HSE06 run on MgCo2B2 in I4/mmm, (100) surface, 6.9 Å film finished: E_vac − E_F = 4.4 eV
PBEsol run on Ti2Pd2In, (100) film, about 11 Å thick (on the ordered crystal's own axes) (remark: doubtful: the cells may be in different spin or electronic states, so their differences needn't come from the stated change) finished: E_vac − E_F = 3.9 eV
r2SCAN run on RhHfAs, slab cut parallel to the (10-10) plane, approximately 11 Å thick, indexed in the ordered unit cell, with Zr on the outermost Hf sites finished: E_vac − E_F = 3.3 eV
PBEsol+SOC run on Fe3As in P6_3/mmc, No. 194, (10-10)-oriented surface, 8.7 Å thick finished: E_vac − E_F = 4.6 eV
HISS run on SnRuCa, slab cut parallel to the (100) plane, approximately 9 Å thick, indexed in the ordered unit cell, with Y on the outermost Ca sites finished: E_vac − E_F = 3.9 eV
PBEsol run on Co5Cr, slab cut parallel to the (100) plane, around 7 Å thick, {110} surface in the parent cubic setting (remark: doubtful) finished: E_vac − E_F = 4.7 eV
HSE06 run on Al2AuZr in Cmcm, No. 63, (010)-oriented surface, 15.3 Å thick finished: E_vac − E_F = 3.8 eV
optB88-vdW run on IrGe4 in Ccce, No. 68, (001)-oriented surface, 5.7 Å thick finished: E_vac − E_F = 4.3 eV